DFT results

When MgCd2HgSe4 (space group Pmm2) is calculated with r2SCAN meta-GGA, the lattice constant a is 4.321 Å, the b lattice parameter is 8.608 Å and the lattice parameter c is 6.101 Å.